DFT (r2SCAN) run on Zr3Rh2AuAl3 in P-62m, (10-10) surface, 18.8 Å film finished: γ_surf = 2.13 J/m2
SevenNet-0 (machine-learned potential) run on ScGaAlN3 in P63mc, C substituting for N (next to 3 Al and 1 Sc), 1 in 18 finished: energy of substitution = 3.56 eV
optB88-vdW run on WC-type tantalum(III) nitride, point defect Ba_Ta, 1 out of 18 (remark: doubtful: it includes the strain energy of another functional's geometry) finished: energy of substitution = 8.44 eV
PBEsol+SOC run on Pt4NiGa in Cmmm, (100) surface, 7.8 Å film finished: magnetization M = 0.11 μ_B/atom
DFT (PBEsol) run on (010) CdHg2S3 surface in Imm2, orthorhombic, thickness t = 12.4 Å finished: CBM depth below vacuum = 5.02 eV
BEEF-vdW run on SrNiGe2 in R-3m, (11-20) surface, 6.0 Å film (remark: doubtful: it includes the strain energy of another functional's geometry) finished: γ_surf = 0.77 J/m2
DFT (PBEsol) run on ordered CaMg5Al1.5Ga0.5 in C2, monoclinic finished: N(E) within ~0.4 eV of E_F = 0.379 states/eV per atom
DFT (r2SCAN) run on SrAlNbO5 in C2/c, monoclinic, point defect Cd_Al, 1 out of 4 finished: a-axis length = 6.937 Å, lattice constant b = 9.264 Å, c = 7.566 Å, average distance from the dopant site to its 4 nearest neighbors = 2.114 Å, relative change in volume per atom = 3.759 %
PET-OMat-S (machine-learned potential) run on Pd4Pt2CoAl2 in Cm finished: formation energy per atom = -0.55 eV atom⁻¹
GAM run on CuGaAl in P4/nmm, tetragonal (remark: doubtful: it includes the strain energy of another functional's geometry) finished: formation energy per atom = 0.19 eV atom⁻¹
DFT (PBEsol) run on Ti6ZnBi in Pm-3, Sb substituting for Bi, 1 in 4 finished: N(E) within ~0.4 eV of E_F = 1.360 states/eV per atom
r²SCAN+rVV10 run on iron(II) diphosphate in P2_1/c, monoclinic finished: magnetization M = 0.73 μ_B/atom
DSH run on distrontium stannate in P4_2/ncm, tetragonal, point defect P_O (site 1 of 3), 1 out of 16 finished: calculated E_LUMO − E_HOMO = 1.898 eV, total spin magnetic moment of the cell = 1 μ_B, largest local spin magnetic moment μ_spin = 0.530 μ_B
rVV10 run on Sr2Pd3AuGa4 in P-4m2, tetragonal, point defect In_Ga (site 1 of 3), 1 out of 16 (remark: doubtful: it includes the strain energy of another functional's geometry) finished: energy of substitution = 0.25 eV
DFT (r2SCAN) run on SnGe14C in P3m1, trigonal, neutral point defect V_C, periodic cell with 64 atoms finished: average outward relaxation of the first-neighbor shell around the defect = -0.508 Å, largest atomic shift in the host crystal = 0.513 Å
DFT (PBEsol) run on (10-10) Cs2SrMnBr6 surface in P-3m1, trigonal, thickness t = 13.3 Å finished: CBM depth below vacuum = 2.90 eV
DFT (PBEsol) run on NiBF5 in C2/c (remark: not the ground state) finished: largest local spin magnetic moment μ_spin = 1.692 μ_B
DFT (r2SCAN) run on PtCu3 in Pm-3m, Re substituting for Pt, 1 in 8 finished: energy of substitution = 2.81 eV
DFT (r2SCAN) run on (110) ordered HgS0.5Te0.5 surface in I-42d, tetragonal, thickness t = 8.8 Å finished: γ_surf = 0.16 J/m2
rVV10 run on PbMn2I6 in C2/m, monoclinic, ultrathin sheet, 1 ML finished: magnetization M = 1.11 μ_B/atom
hybrid DFT (HSE06) run on Ag2PbMnCl6 in R-3, rhombohedral finished: largest local spin magnetic moment μ_spin = 4.633 μ_B
MACE-MPA-0 (machine-learned potential) run on Cu2HgSnSe3S in Cm, monoclinic finished: arithmetic mean of the Voigt and Reuss shear moduli = 17.83 GPa, E_VRH = 47.96 GPa, maximum phonon frequency at Γ (simulation cell) = 275.4 cm⁻¹, enthalpy of mixing ΔH_mix from the I-42m end members Cu2HgSnSe4 and Cu2HgSnS4 = 0.116 meV atom⁻¹, Hill-averaged Poisson ratio = 0.345, longitudinal sound velocity v_l (polycrystalline) = 3.533 km s⁻¹
hybrid DFT (HSE06) run on Ga6NP3As2 in Pm, monoclinic finished: calculated largest spacing between adjacent energy levels near the Fermi level = 0.303 eV, calculated E_LUMO − E_HOMO = 0.303 eV
HSEsol run on (010) Hf2NbAl surface in Cmcm, orthorhombic, thickness t = 9.9 Å finished: E_vac − E_F = 3.88 eV
DFT-LDA run on (110) Ti3NbFe2 surface in P4/mmm, tetragonal, thickness t = 10.4 Å (remark: doubtful: it includes the strain energy of another functional's geometry) finished: γ_surf = 2.51 J/m2
DFT (PBEsol) run on SrCa2LaNi in P4/mmm, tetragonal finished: N(E) within ~0.4 eV of E_F = 0.918 states/eV per atom
hybrid DFT (HSE06) run on CsTe in Pbam, orthorhombic finished: calculated largest spacing between adjacent energy levels near the Fermi level = 1.823 eV, calculated E_LUMO − E_HOMO = 1.823 eV
PET-OMat-S (machine-learned potential) run on MnCr2Se4 in Fd-3m, cubic, neutral point defect Cr_Mn, 28-atom supercell, referenced to the pure elements finished: E_form = 0.57 eV
vdW-DF-C09 run on (101) CaZr4Zn5 surface in P4/mmm, tetragonal, thickness t = 9.9 Å finished: γ_surf = 2.09 J/m2
hybrid DFT (HSE06) run on trigonal BeZn3Te4 (beryllium zinc telluride) in P3m1, Ag on the Be site, substituted fraction x = 1/4 (remark: doubtful: it includes the strain energy of another functional's geometry) finished: energy of substitution = 1.11 eV
rev-vdW-DF2 run on HgIrCl6 in C2, monoclinic, ultrathin sheet, 2-layer (remark: doubtful: the average over energy may be far from the value at the Fermi level itself, and can even change the other way) finished: N(E) within ~0.2 eV of E_F = 0.871 states/eV per atom
rMS-RPBEl run on MnP-type platinum monosilicide, point defect Sc_Pt, 1 out of 16 finished: energy of substitution = 0.88 eV